compound	space group	case	method	ionization energy [eV]
SrV2O(PO4)2	Pnma, orthorhombic	(001) surface plane, outermost layer O, subsurface O and VO2P, from the bulk band edges	r²SCAN+U	6.02